DFT results

compound  symmetry  functional  remark  enthalpy of formation [eV atom⁻¹]  measured
cobalt niobium vanadium oxide CoNbVO6  P1  DFT-r2SCAN  doubtful: it includes the strain energy of another functional's geometry  -2.39  -
WAu intermetallic  Cmme  DFT-HSE06  -  0.29  -
YCu3Ga2 intermetallic  Cmmm  DFT-HSE06  -  -0.43  -
lanthanum zinc arsenide LaZnAs  P3m1  vdW-DF-C09  -  -0.84  -
MgTi2Ir3 intermetallic  P4/mmm  r2SCAN+D3(BJ)-ATM  -  -0.86  -
VCr2 intermetallic  I4/mmm  DFT (LDA)  -  -0.09  -
ordered Mg0.5Zn0.5S0.875Se0.125  P3m1  DFT-r2SCAN  -  -1.28  -
InGa4AsSb4  R3m  r2SCAN+D3(BJ)  doubtful: it includes the strain energy of another functional's geometry  -0.21  -
Heusler TaCo2Al  -  WC  -  -0.48  -
RbAu2PS4  I222  MACE-MPA-0 (machine-learned potential)  -  -0.46  -
ordered Ba0.5Sr0.5As  P-6m2  vdW-DF3-opt1  -  -1.12  -
thallium cadmium rhodium bromide TlCdRhBr6  P312  rMS-RPBEl  -  -0.62  -
PbZn4SeTe4  I4/mmm  DFT (LDA)  doubtful: it includes the strain energy of another functional's geometry  -0.17  -
ZnSbS3  C2/m  r2SCAN+rVV10+SOC  -  -0.35  -
strontium bismuth bromide Sr2BiBr2  I4/mmm  SevenNet-0 (machine-learned potential)  -  -1.51  -
VPd intermetallic  Pmma  RPA@r2SCAN  doubtful: it includes the strain energy of another functional's geometry  -0.24  -
scandium indium nitride Sc5InN6  P2/m  r2SCAN+D3(BJ)  doubtful: it includes the strain energy of another functional's geometry  -1.88  -
CaPdTe  F-43m  r2SCAN-L  -  -1.13  -
Cu2In4SbPTe4  C222  BEEF-vdW  -  -0.22  -
Ta7Mo intermetallic  Cmmm  DFT-HSE06  -  -0.06  -
AgBS2  I-42d  DFT (LDA)  -  -0.36  -
yttrium zirconium indium nitride Y2ZrInN  P4/mmm  SevenNet-0 (machine-learned potential)  -  -1.00  -
Zn2GeSiAs4  I-4  r2SCAN+D3(BJ)  -  -0.24  -
ScNiCuAl intermetallic  F-43m  RPA@r2SCAN  -  -0.50  -
lead cadmium selenide Pb4CdSe5  I4/m  DFT-r2SCAN  -  -0.67  -
L21 VFe2Al  -  rSCAN  doubtful: it includes the strain energy of another functional's geometry  -0.26  -
Ru2Rh3Al5 intermetallic  P4/mmm  optB86b-vdW  doubtful: it includes the strain energy of another functional's geometry  -0.93  -
RuNi2Ag intermetallic  R-3m  PET-OMat-S (machine-learned potential)  -  0.22  -
nickel monoaluminide  Pmmn  SCAN  doubtful: it includes the strain energy of another functional's geometry  -0.71  NiAl (B2, Pm-3m): formation enthalpy -120 kJ/mol
Ti3Fe2Ga3 intermetallic  P-62m  AM05  doubtful: it includes the strain energy of another functional's geometry  -0.46  -
Mn2RuC6N6  P-31m  DFT-r2SCAN  not the ground state  -0.07  -
zirconium titanium platinum silicide ZrTi2Pt3Si3  P3m1  DFT (LDA)  doubtful: it includes the strain energy of another functional's geometry  -0.99  -